Simulation summary

Within HSE06+D3(BJ) + transition-state theory with a kT/h prefactor, an O vacancy near the interface of amorphous SiO$_{2}$ on one-layer MoS$_{2}$ (4.5 Å into the amorphous SiO2 from interface 1, total charge 0, reaction: Si-Si + H2 → Si-H + H-Si) (remark: one path at one site in one model; may include a change elsewhere in the stack; not checked against measurements) is found to have a log₁₀ of the forward reaction rate (s⁻¹) including zero-point energy at 125 °C of -22.1, a log₁₀ of the forward reaction rate (s⁻¹) including zero-point energy at 400 °C of -7.5, a log10(k$_{reverse}$ [s⁻¹]) at 125 °C, incl. ZPE of -21.4 and a log10(k$_{reverse}$ [s⁻¹]) at 400 °C, incl. ZPE of -7.2.
Within DFT (r2SCAN), N replacing O complexed with Y replacing Hf in ordered Hf$_{0.5}$Zr$_{0.5}$O$_{2}$ (Pc) (polar orthorhombic phase, Hf and Zr in alternate (001) planes, charge +3, at a 3-fold site of O, C1 symmetry, local vibrational mode: the 2nd highest of 2, mainly a stretch of O-N) (remark: its lab check passed, but had no case like this) is found to have a harmonic wavenumber of 975 cm⁻¹, a localised-mode wavenumber in the harmonic approximation for ¹⁵N rather than ¹⁴N on the defect's N site of 955 cm⁻¹ and an ω$_{harm}$ (¹⁶O→¹⁸O, one O at 1.36 Å from defect N) of 959 cm⁻¹.
interstitial H in amorphous In-Sn-Zn oxide (In:Sn:Zn = 1:1:1) (150-atom sample no. 5, Fermi level at the conduction band minimum, against ½H2) was studied in HISS (remark: a learned potential made the glass; not checked against measurements), where its formation energy at the most stable site in charge state +1 equals -1.28 eV and its ΔE$_{f}$(q = -1) at the lowest-energy site, with q = -1 limited to the hydride equals 0.15 eV.
the dissociation of [Au(C$_{2}$HO$_{4}$)(H$_{2}$O)$_{3}$]²⁺ into [Au(C$_{2}$O$_{4}$)(H$_{2}$O)$_{2}$]⁺, H$_{2}$O and H⁺ in water (ligand, in any protonation state: oxalate) was studied in ωB97M-V/C-PCM//B3LYP-D4 with no outer waters and a literature proton hydration energy (remark: the same calculation in ωB97M-V/SMD missed its lab check), where its pKa (25 °C) equals -27.9.
Within r2SCAN+rVV10, polar orthorhombic (Pca21) ZrO2 with Ho on 6.25% of the cation sites and compensating vacancies on 1.56% of the O sites (stress-free, one quasi-random Zr30Ho2O63 cell, uniform polarization reversal with oxygen crossing the cation planes, through Pbcm) (remark: 4f levels left out) is found to have a volume per cation site (TS) of 33.44 Å³ and a calculated energy band gap (at the transition state) of 3.59 eV.
A surface Hf atom (bonded to 4 O, and to N of the adsorbate; 0.8 Å below the adsorbate-free surface's top heavy atom) beside reacted SiMe3(NHSiMe3) (split into C3H10NSi (on Hf) and C3H9Si (on O)) on bare m-HfO$_{2}$(001) surface (surface concentration Γ = 0.95 nm⁻²) was studied in HSE06 ΔSCF on r2SCAN+rVV10 geometries (remark: its lab check passed, but had no case like this; the surface is metastable, as it has a lower form; its calibration, in a metal, may not carry over; other products may be lower; less sure for a transition metal in a compound), where its Hf 4f7/2 core-level binding energy (CLBE, from the surface's pre-adsorption vacuum level, aligned to one measured peak) equals 22.08 eV.
Within r2SCAN ΔSCF on r2SCAN+rVV10 geometries, a C atom (bonded to 3 H and N; C-N 1.45 Å) of intact adsorbed Mo(NMe2)4 on Mo(110) (clean surface) (surface concentration Γ = 0.89 nm⁻²) (remark: not checked against measurements; partly dissociated, with a bond stretched by over 18%; the hole is probably overscreened in this small cell; a charge-transfer final state, so the main line may lie higher) is found to have a core-level C 1s binding-energy shift (relative to C bonded to 3 H and N in gaseous Mo(NMe2)4, after adding the adsorbate-free surface's work function) of 0.50 eV and a final-state (screening) part of the C 1s shift (relative to C bonded to 3 H and N in gaseous Mo(NMe2)4, after adding the adsorbate-free surface's work function) of -1.88 eV.
An In atom (bonded to 5 O and 1 H; to 6 O without the defect; 1.93 Å from the defect) at an O vacancy holding two H (charge 0; as two H on metals; the missing O was bonded to 3 In and 1 Zn; nearest metals In at 2.2 Å, Zn at 2.2 Å, In at 2.3 Å, In at 2.5 Å and Ga at 3.2 Å) in In-Ga-Zn oxide (amorphous, 4:1:1 metal atomic ratio) was studied in HSE06 on r2SCAN geometries (remark: such values missed their lab check, which had only other elements; a learned potential made the glass), where its ¹¹⁵In nuclear quadrupole coupling constant (C_Q) equals 72 MHz.
Within transition-state theory with Eckart tunneling on PW6B95-D3(BJ)//ωB97X-D3(BJ), the formation of atomic Cu and SiCl$_{3}$I from CuI and SiCl$_{3}$ by gas-phase abstraction (remark: not checked against measurements; overstated, as the saddle lies below the reactants) is found to have a log10(k$_{∞}$/cm³ molecule⁻¹ s⁻¹) at 100 °C of -9.7, a log10(k$_{∞}$/cm³ molecule⁻¹ s⁻¹) at 200 °C of -10.2, a log10(k$_{∞}$/cm³ molecule⁻¹ s⁻¹) at 300 °C of -10.8 and a log10(k$_{∞}$/cm³ molecule⁻¹ s⁻¹) at 400 °C of -11.3.
Within r2SCAN+rVV10, the etch step (*C)2(*CH)CH + CH3(g) → (*C)2(*CH)C• + CH4(g) (CH3• taking H) on C(100)-(2×1):H diamond with one H per dimer C (in-plane cell area of 1.01 nm²) (remark: its k-points omit Γ, so the gap may be too wide) is found to have a vacuum-aligned lowest unoccupied level of the product slab, free of gaseous products of -1.73 eV.
Al(CH$_{3}$)$_{3}$Cl_ads + Rh(PF$_{3}$)$_{2}$_ads → Rh(CH$_{3}$)(PF$_{3}$)$_{2}$_ads + Al(CH$_{3}$)$_{2}$Cl_ads over Rh(100) was studied in r2SCAN+rVV10//rev-vdW-DF2 (remark: this method puts whole depositions too far uphill; a ligand is bound by another atom than usual; a bond is so stretched that an adsorbate may be little more than its pieces), where its reaction energy relative to isolated adsorbed species, without coadsorbate interactions equals -1.44 eV.
Tc on Al's site in alpha-Al2O3 (R-3c) (net spin 2 μB at charge +2 and 3 μB at charge +1) was studied in DD-r2SCAN (remark: such barriers missed their lab check, and real ones can be far lower), where its ΔE$_{b}$ for hole capture, q = +1 (classical, from potential energy curves along the configuration coordinate) equals 0.07 eV and its hole capture barrier from Marcus theory (initial charge state +1) equals 0.04 eV.
The O atom (of those within 4 Å) whose 1s level changes most at an O vacancy (charge 0) in In-Ga-Zn oxide (amorphous, 5:1:6 metal atomic ratio) was studied in r2SCAN ΔSCF (remark: not checked against measurements; a learned potential made the glass; some sites may ionize in a larger cell; some sites include a lasting rearrangement of the glass), where its mean O 1s binding-energy shift of the 5 sites coordinated by 1 In and 3 Zn, referenced to the mean for O in the defect-free film equals 0.10 eV.
the dissociation of adsorbed CCCHCHO into adsorbed CHCHCC and O on Ir(100) was studied in r2SCAN+rVV10//rev-vdW-DF2 (remark: the same calculation in rev-vdW-DF2 missed its lab check), where its intrinsic activation energy of the surface step, from the adsorbed reactant equals 0.88 eV.
free-standing puckered SnSe ML with Ga at one Sn site was studied in rev-vdW-DF2 (remark: such values missed their lab check), where its (+/-) defect level above the top of the valence band equals 0.35 eV, its (+/-) defect level below the bottom of the conduction band equals 0.66 eV and its charge-state transition energy E(+1/-1) on the absolute vacuum scale equals -4.19 eV.
Within ωB97M-V//ωB97X-D3(BJ), gaseous Ir(CH3CH(CH3)O)Cl2 is found to have a ground-state multiplicity of 1.
Within HSE06+D3(BJ)//r2SCAN+rVV10, a cluster of 4 Mg atoms on the clean rutile TiO$_{2}$(110) surface (lowest-energy structure found, unreacted with the surface) (remark: the same calculation in r2SCAN+rVV10 missed its lab check; depends on the slab's thickness) is found to have a cohesive energy per atom of the adsorbed cluster, including its bonding to the surface, vs. free atoms (positive = bound) of 2.09 eV and a fragmentation energy into adsorbed clusters of 2 and 2 atoms of -0.71 eV.
Within r2SCAN+rVV10, the etch step (*N)2(*NH)HfF + HF(g) → (*N)2HfF2···*NH2 (HF adding across the Hf-N back bond (to *NH); Hf in place of the reacting Si atom; the site also has a dative bond to *NH) on (0001)-oriented β-Si$_{3}$N$_{4}$ covered by NH$_{2}$ and NH species at respective areal densities of 6.0 and 6.0 per nm² (in-plane cell area of 1.50 nm²) (remark: not checked against measurements) is found to have an initial-state adsorption energy E$_{ad}$ (negative for binding) of -0.82 eV and a product energy relative to the separated reactants of -1.74 eV.
substitutional B at the Σ5 (210)[001] symmetric tilt grain boundary in diamond-structure Si (Si-site substitution at 3.6 Å from the boundary plane, charge -1, 0.99 nm² per solute atom) was studied in DFT (r2SCAN) (remark: not checked against measurements; no finite-size charge correction), where its energy change on moving the solute from a substitutional site in bulk Si to the segregation site equals 0.04 eV.
Within HSE06-D3(BJ)//r2SCAN+rVV10, the etch reaction ZnF2(s) + 2 CH3CN(g) → ZnF2(CH3CN)2(g) of ZnF$_{2}$ in its bulk form (P42/mnm) (remark: only r2SCAN+rVV10 has a lab check's verdict) is found to have an overall energy of reaction per atom etched of 1.50 eV.
the gas-phase ion-pair formation e⁻ + MoO2(NH2)(iPr-amd) → MoO2(NH2)⁻ + iPr-amd⁺ (rearranged) + e⁻ (iPr-amd: N,N'-diisopropylacetamidinato) was studied in PBE0-D3(BJ)//ωB97X-D3(BJ) (remark: not checked against measurements), where its 0 K thermochemical threshold energy equals 7.87 eV.
indium at the coincidence-lattice interface of rhodium (111) with the aluminum-terminated (0001) face of α-phase Al$_{2}$O$_{3}$ (0.75 nm² of interface per solute atom, surface cell ratio 3:1, relative rotation 30°, residual Al$_{2}$O$_{3}$ strain -2.2% / -2.2%) was studied in RPBE (remark: the same calculation in r2SCAN missed its lab check; an idealized interface, with no sites tried inside the Al2O3; the cell's two interfaces act on each other across the thin layer; a lower structure may exist; a lower, rearranged form isn't counted), where its Rice-Wang change in work of separation per solute atom, solute on the Rh fracture surface (negative if embrittling) equals -1.02 eV.
Within r2SCAN+rVV10, Pca2₁ HfO$_{2}$ with Y on 3.12% and P on 3.12% of the cation sites (zero pressure, single Hf$_{30}$YPO$_{64}$ SQS realization, uniform (no nucleation or domain walls) switching via Pbcm with through-plane O displacement past the cations) (remark: not checked against measurements) is found to have a ferroelectric switching barrier of 172.6 meV per formula unit, an energy offset of the reversed-polarization state from the starting state, without dopant migration of 4.0 meV per formula unit and a P$_{sp}$ (half the switching charge along c) of 74.3 μC cm⁻².
An In atom (bonded to 6 O; 3.67 Å from the defect) at an O vacancy (charge 0; the missing O was bonded to 1 In and 2 Zn; nearest metals Zn at 1.6 Å, Zn at 1.6 Å, In at 1.8 Å, In at 3.1 Å and In at 3.6 Å) in amorphous In-Zn oxide (In:Zn = 5:1) was studied in DFT (r2SCAN) (remark: such values missed their lab check, which had only other elements; a learned potential made the glass), where its ¹¹⁵In nuclear quadrupole coupling constant (C_Q) equals -316 MHz and its η$_{Q}$ equals 0.37.
Within r2SCAN ΔSCF on r2SCAN+rVV10 geometries, a C atom (in C11H20O2; bonded to 4 C; one of 2 alike) of reacted 2,2,6,6-tetramethyl-3,5-heptanedione (enol) (turned into C12H23O2 (with CH3 from the slab, on Si)) on a-SiO$_{2}$ (4.1 Si-CH$_{3}$/nm²) (surface concentration Γ = 0.34 nm⁻²) (remark: not checked against measurements; one small patch, and a learned potential made the glass; other products may be lower) is found to have a core-level C 1s binding-energy shift (relative to C bonded to 4 C in gaseous Hthd, a mean over 2 such atoms) of -1.11 eV, an initial-state part of the C 1s shift (relative to C bonded to 4 C in gaseous Hthd, a mean over 2 such atoms) of -0.49 eV and a final-state (screening) part of the C 1s shift (relative to C bonded to 4 C in gaseous Hthd, a mean over 2 such atoms) of -0.62 eV.
Within DFT (r2SCAN), an O atom (bonded to 3 In and 1 Ga; to 3 In without the defect; 2.24 Å from the defect) at an O vacancy holding two H (charge +2; as one H on metal and a hydroxyl; the missing O was bonded to 1 In, 1 Ga and 1 Zn; nearest metals Zn at 1.9 Å, Ga at 1.9 Å, In at 2.3 Å, Ga at 3.3 Å and In at 3.7 Å) in amorphous In-Ga-Zn oxide (In:Ga:Zn = 3:2:1) (remark: not checked against measurements; a learned potential made the glass; without the cell's charged background, about 0.2 eV higher per unit of positive charge; with the core hole its sign may differ) is found to have an initial-state ΔBE(O 1s) vs. the O mean in the defect-free film of 0.90 eV and a change in the atom's initial-state O 1s binding energy on introducing the defect of 1.24 eV.
Within DD-PBE0 on HSE06 geometries, Si replacing Zr complexed with Ti replacing Zr in monoclinic zirconium(IV) oxide (charge +1, spin 1/2, about C1 symmetry, nucleus: Zr with 7 O at 2.04 to 2.28 Å, 2.18 Å from the atom with the most spin) (remark: a lower, rearranged state exists; the isotropic part is numerically unsure by about 3 MHz; the isotropic part lacks core polarization) is found to have a ⁹¹Zr isotropic hyperfine coupling constant of 5.42 MHz.
La on Ti's site in TiN (Fm-3m) (rich limits set by the pure elements or spontaneous vacancies, ignoring other compounds) was studied in DFT (r2SCAN) (remark: not checked against measurements), where its La impurity formation energy in the Ti-rich limit, referenced to bulk La equals 4.11 eV and its La impurity formation energy in the N-rich limit, referenced to bulk La equals 1.90 eV.
Within hybrid DFT (HSE06), Mn replacing Si in sinoite (disilicon dinitride oxide) (charge 0, spin 3/2, about C1 symmetry, nucleus: N with 2 Si at 1.73 Å and 1 Mn at 1.81 Å, 1.81 Å from the atom with the most spin) is found to have a ¹⁴N A-tensor eigenvalue of smallest magnitude of -2.52 MHz, a ¹⁴N A-tensor eigenvalue of intermediate magnitude of -3.78 MHz, a largest-magnitude principal component of the nitrogen-14 hyperfine interaction of -8.47 MHz and a core polarisation term of the ¹⁴N isotropic HFCC of 1.00 MHz.
The reaction Hf-O + CH3OH → Hf-OCH3 + H-O of one molecule with one Hf-O bond in a-HfSiO$_{4}$ (at one 2 Å bond selected for a low transition-state energy, attacked Hf coordinated by 6 O, leaving O by 1 Si and 1 Hf, Hf–O–Si angle 164°) was studied in PBE0-D3(BJ) on r2SCAN+rVV10 geometries (remark: barely checked against measurements; a learned potential made the glass; other bonds change too; probably about 0.2 eV too low, to judge by coupled cluster on molecules; the search is unsure in glasses with a metal; includes the molecule's move from another atom, where it may react more easily), where its E$_{TS}$ − E(lowest state of the molecule beside the bond) equals 0.41 eV.
Within harmonic transition-state theory on r2SCAN+rVV10//rev-vdW-DF2, the reaction Ti(CH3)2Cp2* → Ti(CH3)2(Cp)* + (Cp)* on Si-terminated C54-TiSi2(111) precovered with 13.2 H per nm² (A = 1.82 nm²) (remark: the same calculation in rev-vdW-DF2 missed its lab check on clean surfaces' barriers; the surface itself rearranges; the layer rearranges into a lower form than its reference; the layer has a lower arrangement that the search missed; counts from the reactant's rearranged layer; the top may be too high, as its layer is in a higher form than the reactant's; the search may have missed a lower arrangement of the layer; may include a further rebuilding of the surface; a lower path may have been missed; may be too fast, as any rise to the separated fragments isn't counted) is found to have a log10(k$_{f}$/s⁻¹) at 200 °C of -7.3, a log10(k$_{f}$/s⁻¹) at 300 °C of -3.8 and a log10(k$_{f}$/s⁻¹) at 400 °C of -1.4.
Within rev-vdW-DF2, solid Sm(C4H14NSi2)3(thf)2 (C4H14NSi2 has SMILES C[SiH](C)[N-][SiH](C)C) (molecular crystal, space group P21/c, Z = 4 in the primitive cell) (remark: this method missed its lab check on differences between like compounds; this functional's sublimation energies depend on the pseudopotentials) is found to have a sublimation energy excluding zero-point and thermal contributions of 172.2 kJ mol⁻¹, a heat of sublimation at 298 K (approximated as static energy − 2RT) of 167.2 kJ mol⁻¹, an intermolecular cohesive energy (molecules fixed in their crystal conformation) of 179.1 kJ mol⁻¹ and a negative of the intramolecular strain energy in the crystal of -6.9 kJ mol⁻¹.